First-principles data

rhombohedral diantimony trisulfide (space group R-3m) | r2SCAN+rVV10 | static permittivity: 147.6; vs measured: Sb2S3 (Pnma): static permittivity = 180 (along c)